crystal & case & method & remark & ¹¹⁵In C_Q [MHz] \\
\hline
amorphous In-Ga-Zn oxide (In:Ga:Zn = 2:1:3) & In atom (bonded to 5 O at 2.09 to 2.18 Å) (the higher in coupling of 2 such), defect-free, quenched sample 2 & HSE06 on r2SCAN geometries & such values missed their lab check, which had only other elements; a learned potential made the glass & 223 \\